Within PET-MAD-S 1.6 (machine-learned potential), cubic perovskite RbPbI3 is found to have a softest optical mode frequency at q = 0 (negative if unstable) of -33.10 1/cm.